First-principles data

- amorphous HfO$_2$ with 6.7 OH per 100 Å² of surface, reaction O-H* + Hf(OiPr)4 → O-Hf(OiPr)3* + iPrOH (Hf(OiPr)4 = tetraisopropoxohafnium) at a full inhibitor layer of (dimethylamino)trimethylsilane (bound by SiMe3(NMe2) + H* → SiC3H9* + C2H7N; 2.5 per nm²), 1.19 nm² supercell, gas pressure 10 Pa: transition-state theory on HSE06-D3(BJ)//r2SCAN+rVV10 (remark: not checked against measurements; a surface atom is drawn up, over an unknown barrier; one patch of a glass that a learned potential made; with estimated vibrations) Arrhenius activation energy of desorption of the gaseous product (250 °C) 0.48 eV, log10 of the rate constant of desorption of the gaseous product in s⁻¹ (250 °C) 12.7